Simulation summary

We ran LDA on V(O) (q = 0) (site 1 of 4) in ordered Hf0.5Ti0.5O2 (P21, no. 4) (supercell size: 24 atoms, reference: pure elements) (remark: doubtful: it includes the strain energy of another functional's geometry) and found that its formation energy is 6.6 eV.